Simulation summary

Crystal; System; Theory; Remark; Average high-frequency dielectric constant ε_∞
vacancy-compensated Co-doped Pca2₁ Hf0.5Zr0.5O2, Co on 6.25% of cation sites and vacancies on 3.12% of O sites; unstressed, disorder represented by a single Hf15Zr15Co2O62 quasirandom cell; r²SCAN+rVV10; not checked against measurements; 4.87
O-deficient, Sm-doped monoclinic Hf0.5Zr0.5O2 (P21/c), 6.25% of cation sites holding Sm and 1.56% of O sites empty for charge neutrality; unstressed, disorder represented by a single Hf15Zr15Sm2O63 quasirandom cell; HSE; not checked against measurements; 4.33
O-deficient, Dy-doped monoclinic HfO2 (P21/c), 6.25% of cation sites holding Dy and 1.56% of O sites empty for charge neutrality; unstressed, disorder represented by a single Hf30Dy2O63 quasirandom cell; HSE; not checked against measurements; 4.20
tetragonal (P42/nmc) HfO2 doped with 25 at.% Zr (cation basis); unstressed, disorder represented by a single Hf24Zr8O64 quasirandom cell; r²SCAN+rVV10; not checked against measurements; 4.85